First-principles data

Task: estimate the DFT (PBEsol) result for Al1 Nb1 Pd1 (I4mm).
Answer: ρ × λ (directional average) 16.71 10⁻¹⁶ Ω m², (ρλ)_ab 13.89 10⁻¹⁶ Ω m², ρ0λ along c 28.16 10⁻¹⁶ Ω m², polycrystalline Poisson's ratio ν (Hill average) 0.297, polycrystalline longitudinal elastic wave velocity vl 5.989 km s⁻¹ and aggregate shear-wave velocity VS 3.218 km s⁻¹

Q: What does DFT (PBEsol) give for BaAuNiGa (R3m)?
A: The ρ × λ (directional average) is 13.67 10⁻¹⁶ Ω m², the (ρλ)_ab is 10.86 10⁻¹⁶ Ω m², the ρ0λ along c is 28.42 10⁻¹⁶ Ω m², the polycrystalline Poisson's ratio ν (Hill average) is 0.396, the polycrystalline longitudinal elastic wave velocity vl is 3.087 km s⁻¹ and the aggregate shear-wave velocity VS is 1.283 km s⁻¹.

Task: estimate the r2SCAN meta-GGA result for NaTl-type lithium aluminide (+1.5% isotropic strain within the (110) plane) (remark: doubtful: the differences between the cells may be largely numerical noise or rounding).
Answer: ρ × λ (directional average) 42.82 10⁻¹⁶ Ω m²

Task: estimate the DFT (PBEsol) result for Ni1 P1 Zr1 (P-6m2).
Answer: ρ × λ (directional average) 10.94 10⁻¹⁶ Ω m², (ρλ)_ab 11.87 10⁻¹⁶ Ω m², ρ0λ along c 9.466 10⁻¹⁶ Ω m², polycrystalline Poisson's ratio ν (Hill average) 0.265, polycrystalline longitudinal elastic wave velocity vl 6.896 km s⁻¹ and aggregate shear-wave velocity VS 3.901 km s⁻¹